Simulation summary

Cd3S2Te (Fdd2, orthorhombic)
functional: HSE06
enthalpy of formation: -0.69 eV per atom

Cd4ZnS5 (I-4)
functional: r²SCAN+rVV10
enthalpy of formation: -0.82 eV per atom

C2TaZr2 (C2/c, monoclinic)
functional: r2SCAN
enthalpy of formation: -0.81 eV per atom

SiTc2W (Fm-3m, cubic)
functional: r2SCAN
enthalpy of formation: -0.32 eV per atom

Pt8V (I4/mmm, tetragonal)
functional: r2SCAN
enthalpy of formation: -0.29 eV per atom